First-principles data

WTa$_{3}$In$_{3}$KO$_{12}$ (R$\bar{3}$m) / r²SCAN, harmonic / minimum optical phonon frequency at q = 0 (r2SCAN, imaginary given as negative): -37 cm^-1 / ω$_{max}$(Γ) (r2SCAN, no LO-TO splitting): 883 cm^-1 / lowest wavenumber of the cell-doubling phonons calculated with r2SCAN (negative if imaginary): 9 cm^-1 / r²SCAN minimum phonon frequency (negative if imaginary, otherwise set to 0): -37 cm^-1 / highest phonon frequency calculated with r2SCAN: 883 cm^-1
SnAl$_{2}$In$_{6}$ZnN$_{10}$ (P1) / r²SCAN, harmonic / minimum optical phonon frequency at q = 0 (r2SCAN, imaginary given as negative): 94 cm^-1 / ω$_{max}$(Γ) (r2SCAN, no LO-TO splitting): 687 cm^-1 / lowest wavenumber of the cell-doubling phonons calculated with r2SCAN (negative if imaginary): 59 cm^-1 / r²SCAN minimum phonon frequency (negative if imaginary, otherwise set to 0): 0 cm^-1 / highest phonon frequency calculated with r2SCAN: 724 cm^-1 / first moment of the normalized r2SCAN phonon density of states: 375 cm^-1